## an O vacancy with added NH near the interface of amorphous Al2O3 on ZnO(11-20), 0.5 Å into the amorphous Al2O3 from interface 1
TASK results
remark: one site in one model; a metastable level in HSE06; the glass itself may hold the carrier; the passivant doesn't stay bonded at the defect; its depth differs with its charge; the same calculation in HSE06 missed its lab check
thermodynamic charge transition level ε(+2/+1) referenced to the ZnO valence band maximum: 0.52 eV